First-principles data

| Crystal | Case | Method | Remark | Electromechanical coupling kt² [%] |
|---|---|---|---|---|
| Zr-doped wurtzite Al$_{0.75}$Sc$_{0.25}$N with Zr on 12.5% of cation sites and charge-compensating vacancies on 4.17% of cation sites | fully relaxed, single Al$_{28}$Sc$_{12}$Zr$_6$N$_{48}$ SQS | DFT (LDA) | the same calculation in r2SCAN+rVV10 missed its lab check | 27.8 |
| wurtzite AlN:O with 6.25% anion-site substitution and 2.08% of cation sites vacant for charge compensation | (0001)-oriented film, 0% biaxial strain, Al$_{47}$N$_{45}$O$_3$ supercell | DFT (LDA) | the same calculation in r2SCAN+rVV10 missed its lab check | 8.0 |
| wurtzite AlN with P on 8.33% of the anion sites | stress-free, Al48P4N44 cell | DFT-r2SCAN | the same calculation in r2SCAN+rVV10 missed its lab check | 6.2 |
| wurtzite GaN carrying Zn on the cation sublattice at 8.33% site occupancy and O on the anion sublattice at 8.33% site occupancy | fully relaxed, single Ga$_{44}$Zn$_4$N$_{44}$O$_4$ SQS | DFT-PBEsol | not checked against measurements | 1.6 |
| wurtzite GaN alloyed with Zn and Si at 8.33% and 8.33% of the cation sites, respectively | fully relaxed, single Ga$_{40}$Zn$_4$Si$_4$N$_{48}$ SQS | DFT-PBEsol | not checked against measurements | 1.3 |
| wurtzite Al0.67Sc0.33N with Ga on 16.7% of the cation sites | stress-free, one quasi-random Al24Sc16Ga8N48 cell | DFT-HSE06 | the same calculation in r2SCAN+rVV10 missed its lab check | 17.8 |
| wurtzite Al0.67Sc0.33N with Ca on 8.33% of the cation sites and O on 8.33% of the anion sites | stress-free, one quasi-random Al28Sc16Ca4N44O4 cell | DFT-PBEsol | the same calculation in r2SCAN+rVV10 missed its lab check | 23.0 |
| wurtzite GaN alloyed with Zn and Zr at 16.7% and 16.7% of the cation sites, respectively | film orientation (0001), -2% biaxial strain, Ga$_{32}$Zn$_8$Zr$_8$N$_{48}$ simulation cell, one quasi-random structure | DFT-r2SCAN | not checked against measurements | 3.1 |
| wurtzite AlN carrying Zn on the cation sublattice at 4.17% site occupancy and O on the anion sublattice at 4.17% site occupancy | fully relaxed, single Al$_{46}$Zn$_2$N$_{46}$O$_2$ SQS | r2SCAN+rVV10 | this method missed its lab check | 6.7 |
| Al$_{0.83}$Sc$_{0.17}$N (wurtzite), Y content 8.33% of cation sites | fully relaxed, single Al$_{36}$Sc$_8$Y$_4$N$_{48}$ SQS | r2SCAN+rVV10 | this method missed its lab check | 14.8 |
| wurtzite GaN alloyed with Mg and Ti at 8.33% and 8.33% of the cation sites, respectively | fully relaxed, single Ga$_{40}$Mg$_4$Ti$_4$N$_{48}$ SQS | DFT (LDA) | not checked against measurements | 2.9 |
| wurtzite AlN doped with 8.33% Y on the cation sites, with the dopants aligned in continuous columns along the c axis | Al$_{44}$Y$_4$N$_{48}$ cell at its equilibrium lattice parameters | DFT (LDA) | the same calculation in r2SCAN+rVV10 missed its lab check | 8.4 |
| wurtzite GaN alloyed with Be and Si at 25% and 25% of the cation sites, respectively | fully relaxed, single Ga$_{24}$Be$_{12}$Si$_{12}$N$_{48}$ SQS | DFT-HSE06 | not checked against measurements | 0.7 |
| ZnO (wurtzite), Be content 25% of cation sites | film orientation (0001), 0% biaxial strain, Zn$_{36}$Be$_{12}$O$_{48}$ simulation cell, one quasi-random structure | DFT-PBEsol | not checked against measurements | 4.7 |
| GaN (wurtzite), La content 16.7% of cation sites | film orientation (0001), -3% biaxial strain, Ga$_{40}$La$_8$N$_{48}$ simulation cell, one quasi-random structure | DFT (LDA) | not checked against measurements | 0.8 |
| Zn$_{0.67}$Mg$_{0.33}$O (wurtzite), Be content 8.33% of cation sites | fully relaxed, single Zn$_{28}$Mg$_{16}$Be$_4$O$_{48}$ SQS | DFT-HSE06 | not checked against measurements | 10.8 |
| wurtzite ZnS | stress-free | DFT-r2SCAN | not checked against measurements | 0.2 |
| wurtzite AlN with Sr on 4.17% of the cation sites and Zr on 4.17% of the cation sites | stress-free, one quasi-random Al44Sr2Zr2N48 cell | DFT-r2SCAN | the same calculation in r2SCAN+rVV10 missed its lab check | 7.7 |
| Al$_{0.67}$Sc$_{0.33}$N (wurtzite), Ga content 8.33% of cation sites | fully relaxed, single Al$_{28}$Sc$_{16}$Ga$_4$N$_{48}$ SQS | DFT-r2SCAN | the same calculation in r2SCAN+rVV10 missed its lab check | 18.1 |
| wurtzite AlN alloyed with Mg and V at 8.33% and 4.17% of the cation sites, respectively | fully relaxed, single Al$_{42}$Mg$_4$V$_2$N$_{48}$ SQS | DFT-PBEsol | the same calculation in r2SCAN+rVV10 missed its lab check | 8.3 |
| wurtzite AlN alloyed with Zn and Si at 16.7% and 16.7% of the cation sites, respectively | film orientation (0001), +3% biaxial strain, Al$_{32}$Zn$_8$Si$_8$N$_{48}$ simulation cell, one quasi-random structure | DFT (LDA) | the same calculation in r2SCAN+rVV10 missed its lab check | 11.6 |
| wurtzite AlN alloyed with Ca and Hf at 16.7% and 16.7% of the cation sites, respectively | film orientation (0001), +3% biaxial strain, Al$_{32}$Ca$_8$Hf$_8$N$_{48}$ simulation cell, one quasi-random structure | DFT (LDA) | the same calculation in r2SCAN+rVV10 missed its lab check | 30.8 |
| wurtzite AlN with Zn on 25% of the cation sites and Mo on 8.33% of the cation sites | stress-free, one quasi-random Al32Zn12Mo4N48 cell | DFT-HSE06 | the same calculation in r2SCAN+rVV10 missed its lab check | 4.5 |
| wurtzite AlN alloyed with Ca and Ti at 25% and 25% of the cation sites, respectively | fully relaxed, single Al$_{24}$Ca$_{12}$Ti$_{12}$N$_{48}$ SQS | DFT-PBEsol | the same calculation in r2SCAN+rVV10 missed its lab check | 14.2 |
| wurtzite GaN alloyed with Li and Zr at 12.5% and 25% of the cation sites, respectively | fully relaxed, single Ga$_{30}$Zr$_{12}$Li$_6$N$_{48}$ SQS | DFT-HSE06 | not checked against measurements | 22.8 |
| wurtzite GaN with Mg on 16.7% of the cation sites and Si on 16.7% of the cation sites | (0001) film at -2% biaxial strain, one quasi-random Ga32Mg8Si8N48 cell | DFT-PBEsol | not checked against measurements | 1.1 |
| wurtzite AlN with Lu on 8.33% of the cation sites | (0001) film at +3% biaxial strain, one quasi-random Al44Lu4N48 cell | DFT-PBEsol | the same calculation in r2SCAN+rVV10 missed its lab check | 21.6 |
| Ga$_{0.75}$Sc$_{0.25}$N (wurtzite), La content 8.33% of cation sites | fully relaxed, single Ga$_{32}$Sc$_{12}$La$_4$N$_{48}$ SQS | DFT-HSE06 | not checked against measurements | 9.6 |
| (Mg, Hf)-codoped wurtzite AlN (12.5% and 12.5% of cation sites, respectively) with the dopants ordered into continuous columns parallel to c | Al$_{36}$Mg$_6$Hf$_6$N$_{48}$ cell at its equilibrium lattice parameters | DFT-PBEsol | the same calculation in r2SCAN+rVV10 missed its lab check | 13.5 |
| Al$_{0.75}$Sc$_{0.25}$N (wurtzite), Ga content 16.7% of cation sites | film orientation (0001), +2% biaxial strain, Al$_{28}$Sc$_{12}$Ga$_8$N$_{48}$ simulation cell, one quasi-random structure | DFT (LDA) | the same calculation in r2SCAN+rVV10 missed its lab check | 25.2 |
| Al$_{0.75}$Sc$_{0.25}$N (wurtzite), Lu content 12.5% of cation sites | fully relaxed, single Al$_{30}$Sc$_{12}$Lu$_6$N$_{48}$ SQS | DFT-PBEsol | the same calculation in r2SCAN+rVV10 missed its lab check | 25.4 |
| wurtzite Al0.75Sc0.25N with La on 16.7% of the cation sites | (0001) film at -2% biaxial strain, one quasi-random Al28Sc12La8N48 cell | DFT (LDA) | the same calculation in r2SCAN+rVV10 missed its lab check | 7.1 |